Calculated properties

compound & system & method & distance from K to O (the 3 nearest O) [Å] & stretching force constant between K and O (the 3 nearest O) [eV/Å²] & distance from K to O (the 4th nearest O) [Å] & stretching force constant between K and O (the 4th nearest O) [eV/Å²] \\
\hline
wurtzite zinc oxide & K atom occupying a Zn lattice site, charge -1 & PBEsol & 2.38 & 4.4 & 2.44 & 3.5 \\